Calculated properties

amorphous indium gallium oxide with an atomic In:Ga ratio of 1:2, Ga atom (bonded to 4 O at 1.83 to 1.89 Å), defect-free quenched configuration #4 / LAK on r2SCAN geometries (remark: such values missed their lab check; a learned potential made the glass) / ⁷¹Ga quadrupole coupling C_Q (eQV_zz/h) -18.7 MHz
amorphous In-Ga-Zn-O (In:Ga:Zn = 2:3:1), Ga atom (bonded to 4 O; 2.55 Å from the defect) at interstitial H (charge +1; as a hydroxyl; nearest metals Ga at 2.4 Å, In at 2.5 Å, Ga at 2.5 Å, Ga at 2.8 Å and Ga at 3.0 Å) / HSE06 on r2SCAN geometries (remark: such values missed their lab check; a learned potential made the glass; includes a lasting rearrangement of the glass) / ⁷¹Ga quadrupole coupling C_Q (eQV_zz/h) 16.0 MHz
amorphous In-Ga oxide (In:Ga = 1:5), Ga atom (bonded to 5 O; 2.81 Å from the defect) at interstitial H (charge +1; as a hydroxyl; nearest metals Ga at 2.4 Å, Ga at 2.5 Å, Ga at 2.6 Å, In at 2.8 Å and Ga at 2.8 Å) / LAK on r2SCAN geometries (remark: such values missed their lab check; a learned potential made the glass) / ⁷¹Ga quadrupole coupling C_Q (eQV_zz/h) -14.3 MHz
Ga2O3 in the amorphous phase, Ga atom (bonded to 4 O at 1.83 to 1.95 Å), defect-free quenched configuration #5 / r2SCAN with semicore states (remark: such values missed their lab check; a learned potential made the glass) / ⁷¹Ga quadrupole coupling C_Q (eQV_zz/h) 21.2 MHz
amorphous gallium zinc oxide with an atomic Ga:Zn ratio of 5:1, Ga atom (bonded to 4 O; to 5 O without the defect; 2.42 Å from the defect) at an O vacancy (charge +2; the missing O was bonded to 3 Ga; nearest metals Ga at 1.8 Å, Ga at 2.4 Å, Ga at 2.6 Å, Ga at 2.9 Å and Ga at 3.3 Å) / HSE06 on r2SCAN geometries (remark: such values missed their lab check; a learned potential made the glass; includes a lasting rearrangement of the glass) / ⁷¹Ga quadrupole coupling C_Q (eQV_zz/h) -24.2 MHz
amorphous indium gallium oxide with an atomic In:Ga ratio of 1:1, Ga atom (bonded to 4 O; 3.55 Å from the defect) at an O vacancy (charge +2; the missing O was bonded to 1 In and 2 Ga; nearest metals Ga at 2.2 Å, Ga at 2.3 Å, In at 2.5 Å, Ga at 2.8 Å and Ga at 3.6 Å) / r2SCAN (remark: such values missed their lab check; a learned potential made the glass) / ⁷¹Ga quadrupole coupling C_Q (eQV_zz/h) 14.4 MHz / asymmetry η_Q of the quadrupole coupling tensor 0.68
amorphous gallium zinc oxide with an atomic Ga:Zn ratio of 2:1, Ga atom (bonded to 4 O; 3.57 Å from the defect) at interstitial H (charge -1; as H on metal; nearest metals Ga at 1.6 Å, Ga at 2.0 Å, Ga at 2.5 Å, Ga at 3.1 Å and Zn at 3.4 Å) / r2SCAN (remark: such values missed their lab check; a learned potential made the glass; usually not the lowest form at this charge) / ⁷¹Ga quadrupole coupling C_Q (eQV_zz/h) 22.8 MHz / asymmetry η_Q of the quadrupole coupling tensor 0.71
amorphous In-Ga-Zn oxide (In:Ga:Zn = 1:4:1), Ga atom (bonded to 5 O; to 4 O without the defect; 2.47 Å from the defect) at interstitial H (charge -1; as a hydroxyl; nearest metals Ga at 2.5 Å, Zn at 2.5 Å, Ga at 2.5 Å, Ga at 2.5 Å and Ga at 2.7 Å) / r2SCAN (remark: such values missed their lab check; a learned potential made the glass; metals trap two of the electrons, and in HSE06 such forms are almost never as stable as charge +1; includes a lasting rearrangement of the glass) / ⁷¹Ga quadrupole coupling C_Q (eQV_zz/h) -5.7 MHz / asymmetry η_Q of the quadrupole coupling tensor 0.67
amorphous In-Ga-Zn-O (In:Ga:Zn = 1:2:1), Ga atom (bonded to 4 O; 2.55 Å from the defect) at an O vacancy (charge +2; the missing O was bonded to 2 Ga and 2 Zn; nearest metals Ga at 2.1 Å, Zn at 2.2 Å, Zn at 2.5 Å, Ga at 2.6 Å and Ga at 3.4 Å) / HSE06 on r2SCAN geometries (remark: such values missed their lab check; a learned potential made the glass) / ⁷¹Ga quadrupole coupling C_Q (eQV_zz/h) -16.5 MHz
amorphous indium gallium oxide with an atomic In:Ga ratio of 2:1, Ga atom (bonded to 4 O; 2.59 Å from the defect) at interstitial H (charge +1; as a hydroxyl; nearest metals Ga at 2.3 Å, In at 2.4 Å, Ga at 2.6 Å, In at 3.0 Å and In at 3.4 Å) / r2SCAN (remark: such values missed their lab check; a learned potential made the glass) / ⁷¹Ga quadrupole coupling C_Q (eQV_zz/h) 10.1 MHz / asymmetry η_Q of the quadrupole coupling tensor 0.33
amorphous gallium zinc oxide with an atomic Ga:Zn ratio of 1:1, Ga atom (bonded to 3 O and 1 H; to 4 O without the defect; 1.80 Å from the defect) at an O vacancy holding two H (charge +2; as one H on metal and a hydroxyl; the missing O was bonded to 2 Ga and 1 Zn; nearest metals Ga at 1.9 Å, Ga at 1.9 Å, Ga at 3.5 Å, Zn at 3.8 Å and Ga at 3.8 Å) / r2SCAN (remark: such values missed their lab check; a learned potential made the glass; includes a lasting rearrangement of the glass) / ⁷¹Ga quadrupole coupling C_Q (eQV_zz/h) 24.6 MHz / asymmetry η_Q of the quadrupole coupling tensor 0.56
amorphous In-Ga-Zn-O (In:Ga:Zn = 3:1:1), Ga atom (bonded to 4 O; 3.79 Å from the defect) at an O vacancy with one H 2.9 Å away (charge -1; as H on metal; the missing O was bonded to 2 In, 1 Ga and 1 Zn; the metals nearest to the vacant site are Ga at 1.4 Å, In at 2.0 Å, In at 2.2 Å, Zn at 2.4 Å and Ga at 3.2 Å) / r2SCAN (remark: such values missed their lab check; a learned potential made the glass; the structure isn't a minimum in HSE06; it may ionize in a larger cell; metals trap two of the electrons, and in HSE06 such forms are almost never as stable as charge +1) / ⁷¹Ga quadrupole coupling C_Q (eQV_zz/h) -11.8 MHz / asymmetry η_Q of the quadrupole coupling tensor 0.48
amorphous In-Ga-Zn-O (In:Ga:Zn = 1:3:6), Ga atom (bonded to 4 O at 1.82 to 1.90 Å), defect-free quenched configuration #7 / LAK on r2SCAN geometries (remark: such values missed their lab check; a learned potential made the glass) / ⁷¹Ga quadrupole coupling C_Q (eQV_zz/h) 18.2 MHz
amorphous In-Ga-Zn oxide (In:Ga:Zn = 2:1:3), Ga atom (bonded to 4 O at 1.82 to 1.84 Å), defect-free, quenched sample 5 / r2SCAN with semicore states (remark: such values missed their lab check; a learned potential made the glass; the sign means little, as η is near 1) / ⁷¹Ga quadrupole coupling C_Q (eQV_zz/h) 14.0 MHz